bond-breaking step that turns adsorbed CH3N into adsorbed CH3 plus nitrogen adatom on Al/Ni-terminated NiAl(110) | RPBE//rev-vdW-DF2 | activation barrier from the adsorbed reactant 2.02 eV
acetic acid adsorbed on bare TiN(111), ending in Ti, coverage 1.08 per nm², reacted: split into C2H3O2 (on Ti) and H (on Ti), 1 O-H bond opened | r2SCAN+rVV10 (remark: this method missed its lab check; the slab's magnetism is unchecked; the slab's magnetism is probably much exaggerated; other products may be lower) | reactive adsorption energy from the gas (negative if exothermic) -5.34 eV
C dopant at the coincident-lattice interphase boundary between Rh(111) and body-centred cubic Ta(110), area per solute 0.75 nm², surface cell ratio 6:5, relative rotation 19.5°, residual Ta strain -0.4% / -2.4% | DFT-PBEsol (remark: not checked against measurements; an idealized interface, with no sites tried inside the Ta) | segregation energy from an interstitial site in bulk Rh (negative if bound) (most stable site) -0.84 eV
Ge-substituted β-Ga2O3 (C2/m, Ge on Ga sites, Ge/(Ge+Ga) = 4.17 at.%, 1.6×10²¹ cm⁻³), periodic neutral impurity centers of C_1h symmetry, 4 O in the first coordination shell, pristine r2SCAN lattice vectors, non-SOC calculation | DFT-r2SCAN (remark: the same calculation in HSE06 missed its lab check; another form is close in energy, and other methods may prefer it) | rise of the absorption edge (undoped host with as many electrons in rigid bands) 1.370 eV | optical effective mass (undoped host with as many electrons in rigid bands) 0.485 m_e | unscreened plasma energy (undoped host with as many electrons in rigid bands) 2.12 eV
a-MoO3 with 4.1 OH/nm² (Mo native oxide model), tricarbonyl(trimethylenemethane)ruthenium adsorbed on a full inhibitor layer of (dimethylamino)trimethylsilane (bound by SiMe3(NMe2) + H* → SiC3H9* + C2H7N; 2.7 per nm²), simulation cell cross-section 1.46 nm² | transition-state theory on r2SCAN+rVV10 (remark: not checked against measurements; one patch of a glass that a learned potential made; with estimated vibrations) | log10 of the rate constant of molecular desorption in s⁻¹ (150 °C) 12.8
cubic ZnSe, C in an interstitial position (C_i), best-case growth conditions for incorporation, μ_C = 0 eV with the elemental standard state as zero | r2SCAN with HSE06 band edges (remark: a lower state may be missing; not checked against measurements) | formation energy with Fermi level at valence band top (charge +2) 4.25 eV | formation energy with Fermi level at valence band top (charge +1) 4.57 eV | formation energy with Fermi level at valence band top (charge 0) 5.51 eV | formation energy with Fermi level at valence band top (charge -1) 7.44 eV | formation energy with Fermi level in mid gap 5.51 eV
a-In–Ga–Zn–O with cation ratio In:Ga:Zn = 5:1:3, O atom (bonded to 2 In and 2 Zn; 3.29 Å from the defect) at an O vacancy holding two H (charge +2; as one H on metal and a hydroxyl; the missing O was bonded to 2 In and 1 Zn; nearest metals In at 2.0 Å, In at 2.1 Å, Zn at 2.3 Å, In at 3.2 Å and Zn at 3.3 Å) | LAK on r2SCAN geometries (remark: such values missed their lab check; a learned potential made the glass) | quadrupole coupling C_Q of ¹⁷O 2.19 MHz
a-In–Ga–Zn–O with cation ratio In:Ga:Zn = 2:1:2, Zn atom (neighbours O at 1.91, 1.94 and 2.04 Å; nearest metal Ga at 3.01 Å; 1.86 Å from the defect) at an O vacancy (charge +1; the missing O was bonded to 1 In, 1 Ga and 1 Zn; nearest metals Ga at 1.8 Å, Zn at 1.9 Å, In at 2.4 Å, Zn at 3.3 Å and Zn at 3.4 Å) | HSE06 on r2SCAN geometries (remark: not checked against measurements; a learned potential made the glass; the isotropic part lacks core polarization; this form is never the stable one in HSE06) | isotropic ⁶⁷Zn hyperfine coupling 194 MHz | principal ⁶⁷Zn hyperfine value (smallest in size) 183 MHz | principal ⁶⁷Zn hyperfine value (middle in size) 185 MHz | principal ⁶⁷Zn hyperfine value (largest in size) 212 MHz
H at an interstitial site in amorphous In-Ga oxide (In:Ga = 3:1 at. ratio), 180-atom cell, configuration 6, Fermi energy at the conduction band edge, ½H2 reference | DFT-r2SCAN (remark: a learned potential made the glass; not checked against measurements) | formation energy at the most stable site (charge +1) -1.17 eV | formation energy at the most stable site (charge -1, counting only the hydride at -1) 1.17 eV
AlMe2Cl adsorbed on bare β-Si3N4(10-10), coverage 0.76 per nm², reacted: split into AlCH3 (on N), CH3 (on Si) and Cl (on Si), 1 Al-C and 1 Al-Cl bonds opened | RPBE-D3//r2SCAN+rVV10 (remark: not checked against measurements) | reactive adsorption energy (against half a free [AlMe2Cl]2 molecule) -6.28 eV
single Re atom on pristine α-Al2O3(0001), unreacted with the surface | DFT-PBEsol (remark: the same calculation in r2SCAN+rVV10 missed its lab check) | binding energy against the free atom (positive if bound) 1.48 eV
amorphous In-Zn oxide (In:Zn = 1:1), O atom (neighbours In at 2.10 Å (which has 6 O), In at 2.12 Å (4 O), In at 2.18 Å (6 O); 3.3 Å from the defect) at an O vacancy (charge +1; the missing O was bonded to 2 In and 2 Zn; nearest metals Zn at 1.9 Å, In at 2.0 Å, In at 2.1 Å, Zn at 2.3 Å and Zn at 3.1 Å) | DFT-r2SCAN (remark: a learned potential made the glass; it may ionize in a larger cell; this form is never the stable one in HSE06) | net s spin on the atom (in its PAW sphere) 0.004 electrons | net p spin on the atom (in its PAW sphere) 0.049 electrons
oxygen interstitial (O_i) in amorphous InGaZnO4, at a site where it rests at charge 0 as a peroxide ion, with O bonded to Ga at 2.05 Å, and O bonded to In at 2.15 Å, In at 2.21 Å, In at 2.65 Å | HISS (remark: a learned potential made the glass; not checked against measurements, and a related check on crystals missed; a single hole may be bound too weakly; one site in one model) | effective correlation energy U -0.81 eV
MoO(acac)2(OH) adsorbed on Mo(110), acac: acetylacetonate | rev-vdW-DF2 (remark: some starts fell apart, so it may be short-lived) | net Bader charge on the adsorbate -3.18 e | work function change on adsorption (one adsorbate per 1.75 nm²) -0.89 eV | highest harmonic wavenumber of the adsorbate 3600 cm-1
Si–O bond cleavage by HF in the low-k organosilicate cluster model Si(CH3)2(OH)-OH in aqueous solution, 3 added explicit waters, c(etchant) = 1 mol/L, direct no-adduct path instead of the lowest path located | ωB97M-V/C-PCM//B3LYP-D4 (remark: this method missed its lab check) | Gibbs energy barrier at 25 °C (largest rise from the reactants or any minimum reached first) 109.9 kJ/mol
rocksalt-structured Ga0.75Sc0.25N with substitutional B at a cation fraction of 2.08%, zero stress, one Ga35Sc12BN48 special quasirandom structure (SQS) | DFT-PBEsol (remark: not checked against measurements) | lattice constant a 4.295 Å
anatase TiO2 co-doped with 1 Sr and 2 Ta on Ti sites per 8 formula units, lowest-energy configuration found, zero stress, space group P1 | DFT-PBEsol (remark: not checked against measurements) | lowest zone-center optical phonon (24-atom cell, no LO-TO splitting) 41 cm-1 | highest zone-center optical phonon (24-atom cell, no LO-TO splitting) 922 cm-1
aqueous cleavage of the Si-O bond of Si(C2H5)(OH)2-OSiH3 (a cluster model of a low-k film or a silane's monolayer) by HF with H3O⁺, associative mechanism, 3 additional explicit waters, preformed etchant complex at 1 mol/L | ωB97M-V/SMD//B3LYP-D4 (remark: this method missed its lab check) | gas-phase electronic part of the Gibbs energy barrier at 25 °C -58.8 kJ/mol | continuum solvation part of the Gibbs energy barrier at 25 °C 56.8 kJ/mol | zero-point part of the Gibbs energy barrier at 25 °C 7.6 kJ/mol | thermal enthalpy part of the Gibbs energy barrier at 25 °C -1.5 kJ/mol | entropic (-TΔS) part of the Gibbs energy barrier at 25 °C 59.2 kJ/mol
Re(0001) with a terrace Br coverage of 1.0 nm⁻², etch step *Re + *Br → ReBr(g) (the Re is an adatom, and takes Br from the terrace), 1.05 nm^2 surface supercell | r2SCAN+rVV10 (remark: the open-shell product is less sure) | zero-point correction to the reaction energy (to the separated products) -0.03 eV
gaseous OsOF4, name: tetrafluorooxoosmium | r2SCAN-D4//ωB97X-D3(BJ) (remark: not checked against measurements) | vertical ionization energy 10.69 eV | adiabatic ionization energy 10.46 eV | vertical electron affinity 2.14 eV | adiabatic electron affinity 3.01 eV | anion vertical detachment energy 3.49 eV
La substituting for Ti in a TiN(001)/monoclinic HfO2(010)/TiN(001) stack, distance to the outermost electrode plane 1.0 Å, interface 1, neighbours: 5 N, 1 O, sheet density 9.4×10¹³ cm⁻² | DFT-r2SCAN (remark: one site in one model) | length of the La atom's shortest bond, to O 2.29 Å | Bader charge of the La atom 1.95 e
ionizing electron–Sc(SH) collision yielding SH⁺ + Sc + 2e in the gas phase | PBE0-D3(BJ)//ωB97X-D3(BJ) (remark: not checked against measurements; a ground state's spin is unsure) | thermochemical threshold energy at 0 K 13.71 eV
dried a-SiO2 substrate with strained Si exposed at the surface and free OH at 1.4 groups/nm², BCl3 adsorbed, 1.45 nm² supercell, gas pressure 10 Pa | transition-state theory on HSE06-D3(BJ)//r2SCAN+rVV10 (remark: not checked against measurements; one patch of a glass that a learned potential made; the slab has a lower form) | log10 of the equilibrium fractional coverage by the intact molecule, ignoring reactions (250 °C) -7.2
gas-phase dissociation SF4Br⁺ (in loosely held pieces) → SF4⁺ + Br | ωB97M-V//ωB97X-D3(BJ) (remark: not checked against measurements) | dissociation energy at 0 K 2.45 eV